Calculated properties

compound  symmetry  case  theory  remark  n_H(295 K) from the magnitude of the mean Hall coefficient [×10²² cm⁻³]  Hall mobility at 295 K normalized to a 1 nm mean free path [cm2/V·s]
B4 La2 Ni5  #12  r2SCAN structure, axes b < c < a  HSE06 + Boltzmann transport with a constant mean free path  the same calculation in r2SCAN missed its lab check; so anisotropic that a polycrystal's value can lie far from the mean  3.35  0.712
Hf2Pd  Fd-3m  r2SCAN structure  LAK + Boltzmann transport with a constant mean free path  the same calculation in r2SCAN missed its lab check; it has a gap, or nearly one, in some functional, so may be no metal  0.624  2.50
Pb2 Rh3 S2  #166  r2SCAN structure  r2SCAN + Boltzmann transport with a constant mean free path  this method missed its lab check  1.17  2.39
LaNi2Si2  I4/mmm  r2SCAN structure  r2SCAN + spin-orbit coupling + Boltzmann transport with a constant mean free path  the same calculation in r2SCAN missed its lab check  10.2  0.531
beta-molybdenum monoboride  -  r2SCAN structure, axes c < a < b  r2SCAN + Boltzmann transport with a constant mean free path  this method missed its lab check  7.21  1.19
YNi2B2  C2/c  r2SCAN structure, axes b < c < a  PBEsol + Boltzmann transport with a constant mean free path  the same calculation in r2SCAN missed its lab check; so anisotropic that a polycrystal's value can lie far from the mean  12.4  0.323
Ge1 N1 V3  #63  r2SCAN structure, axes a < c < b  r2SCAN + Boltzmann transport with a constant mean free path  this method missed its lab check; a lower, magnetic state may exist  5.48  0.970
FeB-type zirconium monosilicide  -  r2SCAN structure, axes b < c < a  r2SCAN + spin-orbit coupling + Boltzmann transport with a constant mean free path  the same calculation in r2SCAN missed its lab check  0.651  3.00